DFT-r2SCAN predicts that YAuAl4 (space group Cmcm) has an unscreened Drude plasma frequency ħω_p of 3.99 eV, a lowest unscreened intraband plasma energy over electric-field directions of 3.93 eV, a lowest plasmon energy of 14.74 eV, a plasmonic FOM (−Re ε/Im ε) at 633 nm of 0.05, a solar absorptance at zero transmittance of 36 % and a visible light transmittance of a 10 nm film of 15 %.
DFT-r2SCAN predicts that C15 TaCo2 (space group Fd-3m) has an unscreened Drude plasma frequency ħω_p of 3.10 eV, a lowest plasmon energy of 9.22 eV, a plasmonic FOM (−Re ε/Im ε) at 633 nm of 0.09, a solar absorptance at zero transmittance of 35 %, a visible light transmittance of a 10 nm film of 17 % and a mean imaginary part of the interband dielectric function from 800 to 2500 nm of 69.
DFT-r2SCAN predicts that NiAlAs (space group F-43m) has an unscreened Drude plasma frequency ħω_p of 3.66 eV, a lowest plasmon energy of 18.99 eV, a solar absorptance at zero transmittance of 54 %, a visible light transmittance of a 10 nm film of 25 % and a mean imaginary part of the interband dielectric function from 800 to 2500 nm of 9.6.
DFT-r2SCAN predicts that SrCa2LaPd (space group P4/mmm) has an unscreened Drude plasma frequency ħω_p of 2.67 eV, a lowest unscreened intraband plasma energy over electric-field directions of 2.40 eV, a lowest plasmon energy of 10.06 eV, a plasmonic FOM (−Re ε/Im ε) at 633 nm of 0.67, a solar absorptance at zero transmittance of 40 % and a visible light transmittance of a 10 nm film of 42 %.
DFT-r2SCAN gives La2Ni4CuSb3 (space group P-4m2) an unscreened Drude plasma frequency ħω_p of 3.17 eV, a lowest unscreened intraband plasma energy over electric-field directions of 1.88 eV, a lowest plasmon energy of 13.85 eV, a solar absorptance at zero transmittance of 49 %, a visible light transmittance of a 10 nm film of 32 % and a width of the hyperbolic frequency range of 0.00 eV.
DFT-r2SCAN predicts that CaPdAuGa2 (space group I-4m2) has an unscreened Drude plasma frequency ħω_p of 5.94 eV, a lowest unscreened intraband plasma energy over electric-field directions of 5.75 eV, a lowest plasmon energy of 11.95 eV, a plasmonic FOM (−Re ε/Im ε) at 633 nm of 1.1, a solar absorptance at zero transmittance of 27 % and a visible light transmittance of a 10 nm film of 38 %.
DFT-r2SCAN predicts that ScNbH4 (space group P4/mmm) has an unscreened Drude plasma frequency ħω_p of 2.76 eV, a lowest unscreened intraband plasma energy over electric-field directions of 2.08 eV, a lowest plasmon energy of 10.67 eV, a solar absorptance at zero transmittance of 47 %, a visible light transmittance of a 10 nm film of 34 % and a width of the hyperbolic frequency range of 0.00 eV.
DFT-r2SCAN predicts that CaZrIr4Si4 (space group P4/mmm) has an unscreened Drude plasma frequency ħω_p of 3.39 eV, a lowest plasmon energy of 21.13 eV, a solar absorptance at zero transmittance of 48 %, a visible light transmittance of a 10 nm film of 29 %, a width of the hyperbolic frequency range of 0.00 eV and a mean imaginary part of the interband dielectric function from 800 to 2500 nm of 30.